DFT results

Crystal; System; Theory; Remark; Result
bare, unpassivated (001) surface of the monoclinic polymorph of HfO2; C atom (bonded to 3 H and Ga, and to Hf of the surface) of intact adsorbed GaMe3, coverage 0.95 × 10¹⁴ cm⁻²; PBEsol ΔSCF on r2SCAN+rVV10 geometries; "not checked against measurements; the surface is metastable, as it has a lower form"; core-level C 1s binding-energy shift (relative to C bonded to 3 H and Ga in gaseous GaMe3) -0.63 eV
bare Cu(111) slab; C atom (bonded to 3 F and I) of intact adsorbed CF3I, coverage 1.14 × 10¹⁴ cm⁻²; PBEsol ΔSCF on r2SCAN+rVV10 geometries; not checked against measurements; core-level C 1s binding-energy shift (relative to C bonded to 3 F and I in gaseous CF3I, after adding the adsorbate-free surface's work function) -4.34 eV
SiO2(101) (α-cristobalite, single SiOH: 4.9 nm⁻²); "C atom (in C4H10O2Sb; bonded to 3 H and C; one of 2 alike) of the adsorbed product of the step O-H* + Sb(OEt)3 → O-Sb(OEt)2* + EtOH, coverage 0.61 × 10¹⁴ cm⁻²"; r2SCAN ΔSCF on r2SCAN+rVV10 geometries; "not checked against measurements; the product may have lower forms; less sure, as electrons probably drifted into a level that the hole pulls down"; "core-level C 1s binding-energy shift (relative to C bonded to 3 H and C in gaseous Sb(OEt)3) -0.41 eV; final-state (screening) part of the C 1s shift (relative to C bonded to 3 H and C in gaseous Sb(OEt)3) -0.57 eV"
amorphous Si3N4 with 4.3 NH2 and 4.3 NH per nm²; "C atom (in C11H20O2; bonded to 3 H and C; one of 6 alike) of reacted 2,2,6,6-tetramethyl-3,5-heptanedione (enol) (inserted into a surface Si-N bond), coverage 0.43 per nm²"; HSE06 ΔSCF on r2SCAN+rVV10 geometries; "not checked against measurements; one small patch, and a learned potential made the glass; the surface is metastable, as it has a lower form; other products may be lower"; core-level C 1s binding-energy shift (relative to C bonded to 3 H and C in gaseous Hthd, a mean over 6 such atoms) -1.77 eV
hydroxylated α-Al2O3(0001), with 15.3 bridging OH per nm²; "C atom (in C8H8O2Ru; bonded to H, 2 C and Ru; C-C 1.43 to 1.52 Å, C-Ru 2.25 Å; one of 2 alike) of the adsorbed product of the step Ru(chd)(CO)3 → Ru(chd)(CO)2* + CO (chd = 1,3-cyclohexadiene), coverage 0.73 per nm²"; PBEsol ΔSCF on r2SCAN+rVV10 geometries; "not checked against measurements; the product may have lower forms"; core-level C 1s binding-energy shift (relative to C bonded to H, 2 C and Ru in gaseous Ru(chd)(CO)3, C-C 1.43 to 1.51 Å, C-Ru 2.22 Å) -1.63 eV
Si(100)-(2×1), with one NH2 and one H on each dimer, and every NH2 on the same side of the row; "C atom (in C5H2F6O2; bonded to 3 F and C; one of 2 alike) of reacted hexafluoroacetylacetone (enol) (inserted into a surface Si-Si bond), coverage 0.85 per nm²"; r2SCAN ΔSCF on r2SCAN+rVV10 geometries; "not checked against measurements; other products may be lower; less sure, as electrons probably drifted into a level that the hole pulls down"; "core-level C 1s binding-energy shift (relative to C bonded to 3 F and C in gaseous Hhfac, a mean over 2 such atoms) -2.11 eV; final-state (screening) part of the C 1s shift (relative to C bonded to 3 F and C in gaseous Hhfac, a mean over 2 such atoms) -1.28 eV"
Ge(100)(2×1) with 0.5 ML OH and 0.5 ML H paired on each dimer, with OH confined to one side of the row; "C atom (in C9H24HfN3; bonded to 3 H and N; one of 3 alike) of the adsorbed product of the step O-H* + Hf(NEtMe)4 → O-Hf(NEtMe)3* + HNEtMe, coverage 0.78 × 10¹⁴ cm⁻²"; HSE06 ΔSCF on r2SCAN+rVV10 geometries; "not checked against measurements; the product may have lower forms"; core-level C 1s binding-energy shift (relative to C bonded to 3 H and N in gaseous Hf(NEtMe)4, a mean over 4 such atoms) -0.34 eV
unfunctionalized (10-10) face of ZnO in the wurtzite structure; "C atom (in C2H6N; bonded to 3 H and N; one of 4 alike) of the adsorbed product of the step Hf(NMe2)3* → Hf(NMe2)2* + NMe2* (earlier: Hf(NMe2)4 dissociates at its bond to NMe2), coverage 0.75 × 10¹⁴ cm⁻²"; HSE06 ΔSCF on r2SCAN+rVV10 geometries; "not checked against measurements; bonds had lengthened beforehand, which the equation doesn't show; the product may have lower forms"; core-level C 1s binding-energy shift (relative to C bonded to 3 H and N in gaseous Hf(NMe2)4, a mean over 8 such atoms) -0.24 eV
SiO2 on 4H-SiC(1-100); "C atom (bonded to 3 Si at 1.78 to 1.80 Å; 3.3 Å from the defect's centre; 1.2 Å into the 4H-SiC from the interface) at interstitial C (charge 0; 1.1 Å into the amorphous SiO2 from the interface) in a stack"; r2SCAN ΔSCF on HSE06 geometries; "atoms' shifts narrowly missed their lab check; one small model of the interface"; core-level C 1s binding-energy shift (relative to the same atom without the defect) -3.23 eV
bare RuAl(110); "C atom (bonded to 3 H and C; one of 4 alike) of intact adsorbed SiH3(NiPr2), coverage 1.00 per nm²"; r2SCAN ΔSCF on r2SCAN+rVV10 geometries; "not checked against measurements; at best metastable, as a reacted form is lower; the hole is probably overscreened in this small cell"; core-level C 1s binding-energy shift (relative to C bonded to 3 H and C in gaseous SiH3(NiPr2), after adding the adsorbate-free surface's work function) -0.69 eV
amorphous InGaZnO4 with 6.9 OH per nm²; "C atom (in C6H16HfN2; bonded to 3 H and N; one of 2 alike) of the adsorbed product of the step O-H* + O-Hf(NEtMe)3* → (O)2Hf(NEtMe)2* + HNEtMe (earlier: Hf(NEtMe)4 binds at O-H and loses NEtMe as HNEtMe), coverage 0.86 per nm²"; r2SCAN ΔSCF on r2SCAN+rVV10 geometries; "not checked against measurements; one small patch, and a learned potential made the glass; the surface is metastable, as it has a lower form; the product may have lower forms"; "core-level C 1s binding-energy shift (relative to C bonded to 3 H and N in gaseous Hf(NEtMe)4, a mean over 4 such atoms) 0.04 eV; initial-state part of the C 1s shift (relative to C bonded to 3 H and N in gaseous Hf(NEtMe)4, a mean over 4 such atoms) 0.59 eV; final-state (screening) part of the C 1s shift (relative to C bonded to 3 H and N in gaseous Hf(NEtMe)4, a mean over 4 such atoms) -0.55 eV"
bare Mo(110); "C atom (bonded to H, 2 C and Mg; one of 2 alike) of intact adsorbed MgCp2, coverage 0.89 per nm²"; PBEsol ΔSCF on r2SCAN+rVV10 geometries; "not checked against measurements; partly dissociated, with a bond stretched by over 18%"; core-level C 1s binding-energy shift (relative to C bonded to H, 2 C and Mg in gaseous MgCp2, after adding the adsorbate-free surface's work function) -0.69 eV